First-principles data

PET-OMat-S (machine-learned potential) gives GeNiZr4 (space group I422, #97) an elastic constant C44 of 46.87 GPa, an isotropic Poisson ratio (VRH) of 0.355, a longitudinal wave speed cL in a polycrystal of 4.615 km/s, an aggregate shear-wave velocity VS of 2.189 km/s and a Debye temperature from elastic wave velocities of 273.3 K. MACE-MPA-0 (machine-learned potential) predicts that Mn2Fe2Ni3 (space group R3m) has an elastic constant C44 of 69.62 GPa and an isotropic Poisson ratio (VRH) of 0.267. PET-OMAD-S (machine-learned potential) predicts that chalcopyrite As2SiZn (space group I-42d, #122) has an elastic constant C44 of 57.77 GPa, an isotropic Poisson ratio (VRH) of 0.245, a longitudinal wave speed cL in a polycrystal of 5.235 km/s, an aggregate shear-wave velocity VS of 3.042 km/s and a Debye temperature from elastic wave velocities of 362.0 K. Experimentally, it has a Debye temperature of 346.6 K (calorimetric, T to 0 K, heat capacity). r2SCAN predicts that Cl3Fr2K (space group P-3m1, #164) has an elastic constant C44 of 12.18 GPa, an isotropic Poisson ratio (VRH) of 0.307, a longitudinal wave speed cL in a polycrystal of 2.433 km/s, an aggregate shear-wave velocity VS of 1.283 km/s and a Debye temperature from elastic wave velocities of 124.7 K. SevenNet-0 (machine-learned potential) gives FeLiO6PbSn (space group R3, #146) an elastic constant C44 of 46.72 GPa, an ω_max(Γ) of the simulation cell of 561.0 cm⁻¹, an isotropic Poisson ratio (VRH) of 0.278, a longitudinal wave speed cL in a polycrystal of 4.873 km/s, an aggregate shear-wave velocity VS of 2.703 km/s and a Debye temperature from elastic wave velocities of 390.0 K. PET-OMat-S (machine-learned potential) predicts that MgSc6Sn (space group P-6m2) has an elastic constant C44 of 37.43 GPa, an ω_max(Γ) of the simulation cell of 236.5 cm⁻¹, an isotropic Poisson ratio (VRH) of 0.247, a longitudinal wave speed cL in a polycrystal of 5.250 km/s, an aggregate shear-wave velocity VS of 3.042 km/s and a Debye temperature from elastic wave velocities of 351.2 K. GFN1-xTB (tight binding) predicts that Ga4In3P7 (space group R3m, #160) has an elastic constant C44 of 28.87 GPa, an isotropic Poisson ratio (VRH) of 0.300 and a HV (empirical estimate) of 4.936 GPa. PET-OMat-S (machine-learned potential) predicts that AlIn4Mn6SnZr (space group P-6m2, #187) has an elastic constant C44 of 37.77 GPa, an ω_max(Γ) of the simulation cell of 317.7 cm⁻¹, a ZrMn6AlSn5–ZrMn6AlIn5 mixing energy (P-6m2 endmembers as reference) of 13.35 meV atom⁻¹, an isotropic Poisson ratio (VRH) of 0.237, a longitudinal wave speed cL in a polycrystal of 4.277 km/s and an aggregate shear-wave velocity VS of 2.511 km/s.